Calculated properties

Crystal  Space group  Method  Remark  Energy relative to the composition-weighted average of InGaSTe and InAlSTe in their C2 forms [meV/atom]
ordered In0.5Al0.25Ga0.25S0.5Te0.5  C2  DFT-PBE  doubtful: the cell and its end members may not have kept one structure  75.25